{"compound": "gas-phase abstraction reaction of WCl₅ with GeH₃ to give WCl₄ and GeH₃Cl", "method": "PW6B95-D3(BJ)//ωB97X-D3(BJ)", "remark": "the same calculation in ωB97M-V missed its lab check on transition metals' reaction enthalpies; strong spin-orbit coupling is left out", "ΔH of reaction at 298 K [kJ/mol]": -148.3}
{"compound": "the gas-phase protolysis SiHCl(NH2)2 + NH3 → SiH(NH2)3 + HCl", "method": "r2SCAN-D4//ωB97X-D3(BJ)", "ΔH of reaction at 298 K [kJ/mol]": 46.4}